Simulation summary

- monoclinic ordered Zn1.5Mg1.5N2 (P2/m, #10): DFT-PBE mean distance from the Zn site to its first shell of neighbours 2.499 Å